* Na3Y2MoO6 [C2/m, no. 12]: r2SCAN+U effective mass of holes in the b direction 7.2 m0, m*h,a 7.5 m0
* CaMg2WN4 [Pmn21]: r²SCAN m*h,a 2.9 m0, effective mass of holes in the b direction 3.0 m0, hole mass parallel to the c-axis 5.2 m0
* CsScF4 [Cmcm]: r²SCAN m*h,a 2.9 m0, hole mass parallel to the c-axis 10 m0, effective mass of holes in the b direction 12 m0
* CsFe2SnBr8 [P1, no. 1]: r2SCAN+U+rVV10 hole effective mass along a direction 8° from [110] 17 m0, hole effective mass along a direction 8° from [1−10] 44 m0
* ScSb3Te6 [R-3m, no. 166]: r2SCAN+rVV10 in-plane (ab) hole effective mass 0.46 m0, hole mass parallel to the c-axis 0.79 m0
* RbNaMnCl4 [P21/m, no. 11]: r2SCAN+U+rVV10 effective mass of holes in the b direction 0.77 m0
* BP (boron phosphide) [R-3m, no. 166]: r²SCAN in-plane (ab) hole effective mass 0.93 m0, hole mass parallel to the c-axis 0.12 m0
* Zr2O(AsO4)2 [Cmce, no. 64]: r²SCAN effective mass of holes in the b direction 2.9 m0, m*h,a 3.0 m0, hole mass parallel to the c-axis 12 m0